otherwise hydrogen-terminated Si(110) surface, band of the antisymmetric B-H stretch of BH2 bonded to Ge (one mode per cell) at the reacting site after the step BH3(g) → BH2* + H* (at two bonded surface atoms (bare Ge and bare Ge)), 1.3 nm² cell
functional: r2SCAN+rVV10
remark: not checked against measurements; the product may have lower forms
IR intensity per cell with the field normal to the surface: 1.9 km/mol

the reaction CH2CHCH* → CH2CCH* + H* on Al/Rh-terminated RhAl(110) precovered with 5.9 Al(CH3) per nm², 1.01 nm² cell
functional: rev-vdW-DF2
remark: this method missed its lab check on clean surfaces' barriers; the layer rearranges into a higher form than its reference, and a lower one may exist; an adsorbed state may be short-lived; the barrier may be far too high, as the path may not begin at the reactant's lowest pose; only an estimate, as no saddle converged
transition-state energy relative to the adsorbed reactant: 1.17 eV